DFT results

crystal, case, functional, remark, κL at 200 K [W m-1 K-1], κL at 400 K [W m-1 K-1], κL at 600 K [W m-1 K-1]
wurtzite aluminum nitride, "S dopant on a N site, charge state +1, free-carrier scattering neglected, defect concentration 1 × 10²⁰ cm⁻³, directionally averaged", PBEsol (partly with r2SCAN force constants) + T-matrix and Boltzmann transport, the same calculation in r2SCAN missed its lab check on dopants that give free carriers; the defect's scattering is probably a little low, 276, 129, 87.0
cubic diamond (carbon), "substitutional Ca, defect charge -2, concentration 1e20 cm⁻³, carrier-phonon scattering not included", HSE06 (partly with r2SCAN force constants) + T-matrix and Boltzmann transport, "the same calculation in r2SCAN missed its lab check on dopants that give free carriers; from a small supercell, whose images affect the defect strongly", 622, 470, 423
zinc-blende aluminum arsenide, "Ti dopant on an Al site, defect charge +1, concentration 1e20 cm⁻³, carrier-phonon scattering not included", HSE06 (partly with r2SCAN force constants) + T-matrix and Boltzmann transport, the same calculation in r2SCAN missed its lab check on dopants that give free carriers; the defect's scattering is probably a little low, 60.5, 35.3, 25.3
zinc-blende silicon carbide, "Li dopant on a C site, q = +3, Li relaxed off-site to a vacancy–interstitial-like geometry, no electron–phonon scattering, defect density 1e20 cm⁻³", r2SCAN + T-matrix and Boltzmann transport, this method missed its lab check on dopants that give free carriers; the defect's scattering is probably a little low; may not be converged in the phonon mesh, 320, 169, 121